Calculated properties

MgZr3Pt2PdAl2 (Amm2, No. 38), (110) facet, thickness t = 3.5 Å by optPBE-vdW (remark: doubtful: it includes the strain energy of another functional's geometry) -> surface energy 1.72 J/m2